[optB86b-vdW] WMoN2 (Pmc2_1), biaxial ε∥ = +3%, (100) plane: cell volume per atom = 10.5 Å³/atom
[HSE06@PBE] In2SeS (P-6m2): calculated bandgap energy = 1.12 eV
[DFT-PBEsol] Li2MgMnPd4 (R-3m), biaxial ε∥ = -2.4%, (0001) plane: electronic DOS in a window of about ±0.2 eV centered on the Fermi energy = 0.247 states/eV per atom, spin polarization near the Fermi level = -3.10 %, maximum local spin moment = 3.778 μB, total energy per atom referenced to zero strain = 12.00 meV/atom, avg. in-plane stress (+ = tension) = -5.702 GPa
[DFT-PBE] MgGeO3 (R-3), on the lattice of MgTiO3: average distance from each atom to its closest neighbor = 1.946 angstrom, average distance from the Ge site to its 3 nearest neighbors = 1.915 angstrom
[DFT-PBEsol] BaSrTi2O6 (BST50) (Amm2): lattice constant a = 3.924 angstrom, lattice parameter b = 7.857 angstrom, lattice parameter c = 7.942 angstrom, density = 5.652 g/cc, average distance from each atom to its closest neighbor = 2.081 angstrom
[DFT (LDA)] HfZrN (Cmmm): N(EF) = 0.485 states/eV per atom
[DFT-PBEsol] CuSbF4 (Cmmm), at 3 GPa: lattice constant a = 6.846 angstrom, density = 5.119 g/cc, ΔV/V = -4.143 %
[PBE+SOC] TaVSe5 (I4mm): electronic DOS in a window of about ±0.2 eV centered on the Fermi energy = 0.672 states/eV per atom
[DFT-r2SCAN] RuRh4Al5 (P4/m): electronic DOS in a window of about ±0.2 eV centered on the Fermi energy = 0.145 states/eV per atom
[PET-MAD-S 1.6 (machine-learned potential)] MoAl5 (P6_322): bulk modulus B = 123 GPa
[PW91] MoSe2 (molybdenum diselenide), two-dimensional (2D) nanosheet, with the lattice vectors of MoS2: E_vac − E_CBM = 3.72 eV
[DFT-PBE] WVO4 (Cmmm) (remark: doubtful): maximum local spin moment = 1.674 μB
[DFT-PBE] PbSnSe2 (R-3m), at 8 GPa: cell volume per atom = 25.8 Å³/atom
[DFT-PBE] Nb4TaN5 (P-6m2): electronic DOS in a window of about ±0.2 eV centered on the Fermi energy = 0.097 states/eV per atom
[DFT-HSE06] Bi2O3 (bismuth oxide) (P-4b2): calculated bandgap energy = 1.36 eV [experimental value: Bi2O3 (α, monoclinic, P21/c): band gap = 2.8 eV]
[DFT-r2SCAN] InGaAl2P4 (Cm): average distance from the P site to its 4 nearest neighbors = 2.415 angstrom